{"compound": "chalcopyrite MgSiN2", "space_group": "I-42d", "method": "DFT (PBEsol)", "lowest zone-center optical phonon frequency (negative if imaginary) [cm-1]": 290.0, "mean high-frequency relative permittivity": 4.516, "static refractive index n(0) averaged over directions": 2.125, "refractive index difference ne − no": 0.073}
{"compound": "KMgSb", "space_group": "P4/nmm", "system": "on the lattice of KMgBi", "method": "PET-OMat-S (machine-learned potential)", "lowest zone-center optical phonon frequency (negative if imaginary) [cm-1]": 72.26}
{"compound": "TiTa2Nb3N6", "space_group": "Cm", "method": "PET-MAD-S 1.6 (machine-learned potential)", "lowest zone-center optical phonon frequency (negative if imaginary) [cm-1]": 96.80}
{"compound": "LiICl2", "space_group": "R-3m", "method": "DFT (PBE)", "lowest zone-center optical phonon frequency (negative if imaginary) [cm-1]": -143.9}